DFT results

CsRbHgF6 [P3m1], neutral Cs interstitial, 27-atom cell by r²SCAN -> density of states within about 0.4 eV of the Fermi energy 0.564 states/eV per atom
rhombohedral Sc4Pt2AuAg(11-20) surface [No. 166], film 11.7 angstroms in thickness by HSE -> calculated electronic band gap 0.00 eV
chalcostibite copper antimony disulphide by r²SCAN -> calculated electronic band gap 0.98 eV [expt.: band gap = 1.5 eV (approximate)]
monoclinic CoAgCu(110) surface [No. 12], film 10.1 angstroms in thickness by r²SCAN -> surface formation energy 1.45 J m⁻²